First-principles data

Task: estimate the r2SCAN result for La2ScZr4S10 in Cm.
Answer: formation energy -2.1 eV atom⁻¹

Q: What does r2SCAN+D4 give for ZrGeSi2Te6 in R3?
A: The formation energy is -0.4 eV atom⁻¹.

Task: estimate the r2SCAN result for In2 Ta9 Tl1 W6 in Cmcm.
Answer: formation energy 0.0 eV atom⁻¹

Q: What does r2SCAN+U give for Ge1 K2 O9 Si2 Ti1 in P2$_1$/m?
A: The formation energy is -2.8 eV atom⁻¹.

Q: What does r2SCAN give for Ta2RuAu in I4/mmm?
A: The formation energy is -0.2 eV atom⁻¹.

Q: What does r2SCAN give for CsAl3Si2F18 in P-3m1?
A: The formation energy is -3.6 eV atom⁻¹.

Q: What does HSE06 give for LiPb3SiSe4Br3 in P63?
A: The formation energy is -0.9 eV atom⁻¹.

Task: estimate the r2SCAN+rVV10 result for Ca4Th3Sn2As8 in R-3m.
Answer: formation energy -1.3 eV atom⁻¹

Task: estimate the r2SCAN result for La1 Pd4 Te2 in P4$_2$/mnm.
Answer: formation energy -0.8 eV atom⁻¹

Task: estimate the r2SCAN+rVV10 result for Mo1 O6 W1 in P$\bar{6}$.
Answer: formation energy -2.1 eV atom⁻¹

Task: estimate the r2SCAN result for niobium monophosphide in P$\bar{6}$m2.
Answer: formation energy -1.1 eV atom⁻¹

Q: What does HSE06 give for Cd1 N40 Sn20 Zn19 in P$\bar{4}$?
A: The formation energy is 0.1 eV atom⁻¹.

Q: What does PBEsol give for B2 Ru1 V2 in Pmmn?
A: The formation energy is -0.7 eV atom⁻¹.

Q: What does r2SCAN give for Na3 Nb4 O12 Pb1 in Im$\bar{3}$?
A: The formation energy is -2.6 eV atom⁻¹.

Task: estimate the r2SCAN result for Hf2 N3 Ra1 in P$\bar{3}$m1 (spin-restricted).
Answer: formation energy -1.5 eV atom⁻¹

Q: What does r2SCAN+D4 give for B28 Li1 N28 in P$\bar{1}$?
A: The formation energy is -1.4 eV atom⁻¹.